CoNi2Zn in P4/mmm
functional: PET-OMat-S (machine-learned potential)
volume: 11.4 Å³/atom